DFT results

| formula | symmetry | case | experiment | method | remark | result |
|---|---|---|---|---|---|---|
| orthorhombic Ca₇SiN₆ | Pbcn, #60 | - | - | r2SCAN meta-GGA | - | calculated lowest direct bandgap 2.35 eV |
| (101)-oriented orthorhombic ScWSi surface | Pnma, #62 | slab: large | - | BEEF-vdW, on RPBE's structures | - | E_ads(C) from BEEF-vdW 0.96 eV; E_ads(O) from BEEF-vdW -3.17 eV; ΔE_C* − ΔE_O* from BEEF-vdW 4.12 eV |
| (101̄1)-oriented hexagonal Y₃Ni₂In₃ surface | P6̄2m, #189 | spin-unpolarized | - | r2SCAN meta-GGA | - | E_surf 1.2 J/m² |
| (145̄0)-oriented rhombohedral La₃Pd₄ surface | R3̄, #148 | slab: large | - | learned potential, on a structure that it relaxed and DFT didn't | - | ΔE_H* (MLFF energy and relaxation, not DFT-relaxed) -0.484 eV |
| orthorhombic Ca₃Pd₄As₄ | Immm, #71 | - | - | r2SCAN meta-GGA | - | density ρ 6.73 g/cm3; energy relative to the most stable decomposition products 13 meV per atom; cohesive energy 4.05 eV per atom; density of states at the Fermi energy 0.41 per eV per atom |
| monoclinic Cu₂MgSiSe₂S₂ | C2, #5 | - | - | an optimally tuned hybrid with spin-orbit coupling | - | calculated E_gap 2.8 eV |
| (201̄)-oriented monoclinic GaZr₆N₃ surface | P2₁/m, #11 | - | - | r2SCAN meta-GGA | - | E_surf 1.5 J/m² |
| rhombohedral Ag₂CdIn₂Sn | R3m, #160 | - | - | r2SCAN+rVV10 | - | formation energy 0.0 eV per atom |
| orthorhombic ErAsSe | Pnma, #62 | - | - | vdW-DF3-opt2 | - | cell volume per atom 21 Å3/atom |
| hexagonal La₂IrSi₃ | P6/mmm, #191 | dilute P impurity | - | r2SCAN meta-GGA | - | solution energy of P relative to its pure element -1.72 eV; solution energy of P at the solubility limit 1.06 eV; V(cell with one P solute) − V(pristine cell) -3.1 Å³; heat of solution at saturation minus that from the element 2.78 eV |
| orthorhombic Ta₃S₂ | Aem2, #39 | - | - | r2SCAN+rVV10 | - | formation energy -0.9 eV per atom |
| monoclinic ordered Cu₂SiTe₀.₁₂₅Se₂S₀.₈₇₅ | Pm, #6 | - | - | r2SCANh | - | calculated E_g (with SOC) 1.75 eV; density ρ 4.98 g/cm3; energy relative to the most stable decomposition products 28 meV per atom |
| triclinic TlCu₇Ga₈O₁₆ | P1, #1 | - | - | r2SCAN meta-GGA | - | shear modulus 27 GPa; elastic modulus (E) 70 GPa |
| GGG garnet | - | - | bulk modulus = 171 GPa (garnet) | r2SCAN meta-GGA | - | bulk elastic modulus 173 GPa |
| MnRuGe | P-62m | - | - | r2SCAN meta-GGA | - | magnetization M 1.4 Bohr magnetons per atom |
| (112̄3)-oriented rhombohedral AgAsO₃ surface | R3̄, #148 | - | - | r2SCAN meta-GGA | about 1.7 eV less on a face of like energy | electron affinity χ from a semilocal functional 5.44 eV; ionization energy (IE) calculated with a semilocal XC functional 6.46 eV |